pristine Cu(111), C atom (in C10H14CuO4; bonded to H and 2 C, and to Cu of the surface) of the adsorbed product of the step Cu(acac)2 → Cu(acac)* + acac*, coverage 1.14 per nm²; r²SCAN ΔSCF on r²SCAN+rVV10 geometries (remark: not checked against measurements; the product may have lower forms); EB(C 1s) + Φ(adsorbate-free surface) − EB(C 1s of C bonded to 4 H in gas-phase CH₄): -2.13 eV; initial-state C 1s binding energy shift (vs. C bound to 4 H in gaseous CH₄, work function of the adsorbate-free surface added): 1.58 eV; final-state (FS) term of the C 1s CLS (ref. C bound to 4 H in CH₄ gas, adsorbate-free surface WF added): -3.71 eV